| Crystal | Space group | Theory | Result |
|---|---|---|---|
| SrY$_{4}$Se$_{5}$ | C2/m | r2SCAN+rVV10 | lightness in the CIE L*a*b* color space 74; colour parameter a* 7; b* 60; C* 61 |
| C$_{20}$H$_{14}$ClN | P$\bar{1}$ | r2SCAN+rVV10 | electron effective mass along a direction 3° from [100] 4.0 m₀; electron mass 7° off the [011] direction 23 m₀ |